First-principles data

When HfPdZn2 (P4/mmm, tetragonal) is calculated with r2SCAN (remark: doubtful), the Drude plasma energy (along c) is 4.126 eV.

When ordered Ba0.5Sr0.5ZnGe (P-3m1, trigonal) is calculated with PBEsol (remark: doubtful), the Drude plasma energy (along c) is 1.029 eV and the resistivity times mean free path, ρλ (along c) is 147.2 10⁻¹⁶ Ω m².

We ran r2SCAN on WPtAl (P4/nmm, tetragonal) (remark: doubtful) and found that its Drude plasma energy (along c) is 3.568 eV.

When TiCu2Ga (P4/mmm, tetragonal) is calculated with PBEsol, the Drude plasma energy (along c) is 6.112 eV, the resistivity times mean free path, ρλ (mean over directions) is 7.397 10⁻¹⁶ Ω m², the resistivity times mean free path, ρλ (in the basal plane) is 9.545 10⁻¹⁶ Ω m², the resistivity times mean free path, ρλ (along c) is 5.100 10⁻¹⁶ Ω m², the energy relative to the Fm-3m structure is 96.33 meV/atom and the Poisson's ratio (Hill average) is 0.347.